Simulation summary

| formula | system | theory | remark | result |
|---|---|---|---|---|
| gaseous InF3 | name: indium trifluoride | G0W0@ωB97X-D3(BJ)//ωB97X-D3(BJ) | not checked against measurements | EB of occupied level 2 (numbered from the HOMO, degenerate levels grouped) 14.6 eV; EB of occupied level 3 (numbered from the HOMO, degenerate levels grouped) 15.1 eV; EB of occupied level 4 (numbered from the HOMO, degenerate levels grouped) 15.4 eV; EB of occupied level 5 (numbered from the HOMO, degenerate levels grouped) 16.9 eV; EB of occupied level 6 (numbered from the HOMO, degenerate levels grouped) 27.1 eV; EB of occupied level 7 (numbered from the HOMO, degenerate levels grouped) 35.9 eV |
| gaseous Ga(acac) | name: (acetylacetonato)gallium | G0W0@ωB97X-D3(BJ)//ωB97X-D3(BJ) | not checked against measurements | EB of occupied level 2 (numbered from the HOMO, degenerate levels grouped) 9.0 eV; EB of occupied level 3 (numbered from the HOMO, degenerate levels grouped) 10.0 eV; EB of occupied level 4 (numbered from the HOMO, degenerate levels grouped) 11.8 eV; EB of occupied level 5 (numbered from the HOMO, degenerate levels grouped) 12.5 eV; EB of occupied level 6 (numbered from the HOMO, degenerate levels grouped) 13.2 eV; EB of occupied level 7 (numbered from the HOMO, degenerate levels grouped) 13.8 eV |
| gaseous AlH | name: aluminium monohydride | G0W0@ωB97X-D3(BJ)//ωB97X-D3(BJ) | not checked against measurements | EB of occupied level 2 (numbered from the HOMO, degenerate levels grouped) 13.1 eV |
| gaseous TeF4 | name: tellurium tetrafluoride | G0W0@ωB97X-D3(BJ)//ωB97X-D3(BJ) | not checked against measurements | EB of occupied level 2 (numbered from the HOMO, degenerate levels grouped) 14.8 eV; EB of occupied level 3 (numbered from the HOMO, degenerate levels grouped) 15.2 eV; EB of occupied level 4 (numbered from the HOMO, degenerate levels grouped) 16.3 eV; EB of occupied level 5 (numbered from the HOMO, degenerate levels grouped) 16.9 eV; EB of occupied level 6 (numbered from the HOMO, degenerate levels grouped) 17.7 eV; EB of occupied level 7 (numbered from the HOMO, degenerate levels grouped) 18.3 eV |
| gaseous InH2(NEt2) | name: (diethylamido)dihydridoindium | G0W0@ωB97X-D3(BJ)//ωB97X-D3(BJ) | not checked against measurements | EB of occupied level 2 (numbered from the HOMO, degenerate levels grouped) 10.5 eV; EB of occupied level 3 (numbered from the HOMO, degenerate levels grouped) 10.6 eV; EB of occupied level 4 (numbered from the HOMO, degenerate levels grouped) 12.0 eV; EB of occupied level 5 (numbered from the HOMO, degenerate levels grouped) 12.5 eV; EB of occupied level 6 (numbered from the HOMO, degenerate levels grouped) 13.1 eV; EB of occupied level 7 (numbered from the HOMO, degenerate levels grouped) 13.4 eV |
| gaseous AlEt | name: ethylaluminium | G0W0@ωB97X-D3(BJ)//ωB97X-D3(BJ) | not checked against measurements | EB of occupied level 2 (numbered from the HOMO, degenerate levels grouped) 11.5 eV; EB of occupied level 3 (numbered from the HOMO, degenerate levels grouped) 12.5 eV; EB of occupied level 4 (numbered from the HOMO, degenerate levels grouped) 12.8 eV; EB of occupied level 5 (numbered from the HOMO, degenerate levels grouped) 14.8 eV; EB of occupied level 6 (numbered from the HOMO, degenerate levels grouped) 15.1 eV; EB of occupied level 7 (numbered from the HOMO, degenerate levels grouped) 20.0 eV |
| gaseous InMe2(OPh) | name: dimethyl(phenoxo)indium | G0W0@ωB97X-D3(BJ)//ωB97X-D3(BJ) | not checked against measurements | EB of occupied level 2 (numbered from the HOMO, degenerate levels grouped) 8.8 eV; EB of occupied level 3 (numbered from the HOMO, degenerate levels grouped) 9.9 eV; EB of occupied level 4 (numbered from the HOMO, degenerate levels grouped) 10.1 eV; EB of occupied level 5 (numbered from the HOMO, degenerate levels grouped) 11.1 eV; EB of occupied level 6 (numbered from the HOMO, degenerate levels grouped) 12.0 eV; EB of occupied level 7 (numbered from the HOMO, degenerate levels grouped) 12.5 eV |